* Al(dmap)I2 adsorbed on Al/Ni-terminated NiAl(110), dmap: 1-dimethylamino-2-propoxide: optB88-vdW//rev-vdW-DF2 (remark: the same calculation in rev-vdW-DF2 missed its lab check; a bond is so stretched that an adsorbate may be little more than its pieces; some starts fell apart, so it may be short-lived) adsorption energy (negative if bound) -1.76 eV, formation energy (against Al(s), CH4(g), H2O(g), NH3(g), HI(g) and H2(g)) -1.31 eV
* adsorbed COS on a bare α-Al2O3 (0001) surface, molecular adsorption, coverage 0.73 nm⁻²: r²SCAN+rVV10 in VASP (remark: not checked against measurements) adsorption energy (negative if bound) -1.50 eV
* Al(N(CH3)2)3 adsorbed on Al-terminated RuAl(100): rev-vdW-DF2 (remark: this method missed its lab check) adsorption energy (negative if bound) -2.96 eV, formation energy (against Al(s), CH4(g), NH3(g) and H2(g)) 2.01 eV
* surface-bound NO on aluminum-terminated θ-CuAl2(001): r²SCAN+rVV10//rev-vdW-DF2 (remark: the same calculation in rev-vdW-DF2 missed its lab check; some starts fell apart, so it may be short-lived) adsorption energy (negative if bound) -3.43 eV, formation energy (against NH3(g), H2O(g) and H2(g)) 1.03 eV
* Ta(NMe2)5 adsorbed on 4H-SiC(0001), with one H on each top Si atom, molecular adsorption, coverage 1.02 nm⁻²: HSE06-D3//r²SCAN+rVV10 (remark: not checked against measurements) adsorption energy (negative if bound) -0.87 eV
* atomic F adsorbed on Rh(111) precovered with 13.9 F per nm², 1.01 nm² cell: r²SCAN+rVV10//rev-vdW-DF2 (remark: the same calculation in rev-vdW-DF2 missed its lab check on clean surfaces; the slab's lower magnetic state isn't used) adsorption energy (negative if bound) -2.08 eV, change in adsorption energy from the clean surface (positive if weaker) 1.67 eV
* CF3COOH adsorbate on dimerized Si0.5Ge0.5(100), 2×1 reconstruction, every dimer atom carrying exactly one H, molecular adsorption, coverage 0.82 nm⁻²: RPBE-D3//r²SCAN+rVV10 (remark: not checked against measurements; one random arrangement of the alloy; at best metastable, as a reacted form is lower in r2SCAN+rVV10) adsorption energy (negative if bound) -0.25 eV
* H2O adsorbed on AlN(0001), with OH on three in four of the top Al atoms and H2O on the rest, molecular adsorption, coverage 1.00 nm⁻²: ωB97M-V//r²SCAN+rVV10 (remark: not checked against measurements; the slab has an unscreened polarization field; the surface is metastable, as it has a lower form) adsorption energy (negative if bound) -0.63 eV
* W(NtBu)2(NMe2)2 adsorbed on bare monoclinic HfO2(-111), molecular adsorption, coverage 0.57 nm⁻²: r²SCAN+rVV10 (remark: not checked against measurements) adsorption energy (negative if bound) -3.07 eV
* MoO2Cl2 on the Si-precovered (16.9 atoms nm⁻²), Si-terminated tetragonal MoSi2(112) surface, in-plane cell area 1.24 nm²: r²SCAN+rVV10//rev-vdW-DF2 (remark: the same calculation in rev-vdW-DF2 missed its lab check on clean surfaces; the surface itself rearranges; the layer rearranges into a lower form than its reference; the layer has a lower arrangement that the search missed) adsorption energy (negative if bound) -2.72 eV
* HfI4/β-Mo2N(001) (clean surface), molecular adsorption, coverage 0.69 nm⁻²: rev-vdW-DF2 (remark: the same calculation in r2SCAN+rVV10 missed its lab check; the surface is metastable, as it has a lower form) adsorption energy (negative if bound) -4.57 eV
* CH4 adsorbate on clean α-quartz SiO2(0001), siloxane-terminated, molecular adsorption, coverage 0.70 nm⁻²: r²SCAN+rVV10 (remark: not checked against measurements) adsorption energy (negative if bound) -0.12 eV
* CH2CCHCCH adsorbed on Mo(321): rev-vdW-DF2 (remark: this method missed its lab check) adsorption energy (negative if bound) -5.95 eV, formation energy (against CH4(g) and H2(g)) 3.41 eV
* NH3 on an otherwise clean Cu(111) surface, molecular adsorption, coverage 1.14 nm⁻²: rev-vdW-DF2 (remark: the same calculation in r2SCAN+rVV10 missed its lab check) adsorption energy (negative if bound) -0.68 eV
* SiH4 on the Si(100)-(2×1):Br surface, one Br on every dimer atom, molecular adsorption, coverage 0.85 nm⁻²: r²SCAN+rVV10 (remark: not checked against measurements) adsorption energy (negative if bound) -0.15 eV
* Ru(chd)(CO)3 adsorbed on Ru(0001) precovered with 7.5 CO per nm², 1.59 nm² cell, chd: 1,3-cyclohexadiene: r²SCAN+rVV10//rev-vdW-DF2 (remark: the same calculation in rev-vdW-DF2 missed its lab check on clean surfaces) adsorption energy (negative if bound) -4.01 eV, change in adsorption energy from the clean surface (positive if weaker) 0.38 eV